Calculations on CCC(C)O adsorbed on Mo(321) with rev-vdW-DF2 yield a sum of net atomic Bader charges over the adsorbate of -2.71 e, a work function shift on adsorption at 1 adsorbate per 1.11 nm² of 0.26 eV and a largest harmonic frequency of the adsorbed species of 1216 cm⁻¹.
Calculations on CH2N_ads on ruthenium (0001) with rev-vdW-DF2 yield a sum of net atomic Bader charges over the adsorbate of -0.63 e, a work function shift on adsorption at 1 adsorbate per 1.02 nm² of -0.35 eV and a largest harmonic frequency of the adsorbed species of 3080 cm⁻¹.
Calculations on HfCp(NMe2)3 adsorbed on α-cristobalite SiO2(101) with 2.4 OSiMe3 and 2.4 OH per nm² (coverage 0.61 per nm², intact) with r2SCAN+rVV10 (remark: distant slab atoms move, so it may depend on the cell's size; one of several forms of this termination) yield an adsorbate charge state from Bader charge analysis (net charge, electron gain negative) of 0.01 e and an adsorbate-induced shift of the vacuum level of 0.09 eV.